crystal  space group  method  computed E_g [eV]  measured
Ba4Mo9S22 (barium molybdenum sulfide)  Cm, no. 8  r2SCAN+rVV10  0.45  -
CaSO4·2H2O  C2/c  DD-r2SCANH  10.56  -
SrAcNI2  C2/m  r2SCAN+rVV10  2.19  -
Tl3ZnBr5 (thallium zinc bromide)  Pnma, no. 62  r2SCAN+rVV10  3.57  -
KNpIrH6 (potassium neptunium iridium hydride)  P4/nmm, no. 129  DFT-r2SCAN  0.00  -
Cs2Ba3GeCl4  Immm, no. 71  DD-r2SCANH with spin-orbit coupling  0.68  -
LaSiTe3  P21/c  r2SCAN+rVV10  1.66  -
AgBe2InTe4 (silver beryllium indium telluride)  I-4, no. 82  DFT-HSE06  1.64  -
Cs3Sc2Br9 (cesium scandium bromide)  R3m, no. 160  DFT-HSE06  4.22  -
ordered Sr2NI0.5Br0.5  R-3m, no. 166  DFT-HSE06  2.88  -
Co3Al3Cr2O12  R-3  r2SCAN+U  2.50  -
Zn(OH)F (zinc hydroxide fluoride)  Pnma, no. 62  r2SCAN+rVV10  3.60  Zn(OH)F (Pna21): optical gap = 3.25 eV (298 K, indirect transition assumed, UV-Vis Tauc plot)